Calculated properties

HISS predicts that the (100) surface of UPTe (I4/mmm) (4.0 Å film) (remark: doubtful) has a work function Φ of 4.72 eV.